r2SCAN+rVV10 run on 6-layer WSe2 in AbA BcB AbA CaC BcB CaC stacking, stacking sequence read from the bottom up, capital letters denote anions (remark: not checked against measurements) finished: ΔV (electrostatic potential averaged over atomic sites, layer 5 − layer 4, counted from the bottom) = 48.1 mV, interlayer electron transfer from layer 4 up to layer 5 = -1.49 ×10¹² cm⁻², ΔV (electrostatic potential averaged over atomic sites, layer 6 − layer 5, counted from the bottom) = -54.2 mV, interlayer electron transfer from layer 5 up to layer 6 = 1.53 ×10¹² cm⁻²